We ran DFT (r2SCAN) on Bi2CdS4 (space group C2/m) and found that its mean distance from Cd to its 2 nearest neighbours is 2.616 Å.
When CdPbTa2O7 (space group Imma) is calculated with hybrid DFT (HSE06), the mean distance from Cd to its 2 nearest neighbours is 2.133 Å.
We ran DFT (r2SCAN) on CdZn3Ca3 (space group Imm2) and found that its mean distance from Cd to its 2 nearest neighbours is 2.704 Å.